First-principles data

r²SCAN predicts that orthorhombic Sc2Ni2Si (Immm) has a cell length a of 3.916 Å, a b-axis lattice constant of 4.972 Å, a cell parameter along the c axis of 7.836 Å, a mass per unit volume of 5.125 g/cm3, a mean NN distance of 2.483 Å and a minimum atomic pair distance r_min of 2.341 Å.

HSE predicts that the (10-10) facet of hexagonal MnGe (P6/mmm) (11.6 Å film) (remark: doubtful: it includes the strain energy of another functional's geometry) has an E_surf of 0.8 J/m².